First-principles data

amorphous InGaZnO₄ with a low mass density of 5.24 g cm⁻³, O atom (bonded to 1 In, 2 Ga and 1 Zn at 1.91 to 2.21 Å), quenched sample no. 1, free of defects / HSE06 on r2SCAN geometries (remark: such values missed their lab check; a learned potential made the glass) / nuclear quadrupole coupling constant C_Q of ¹⁷O 4.10 MHz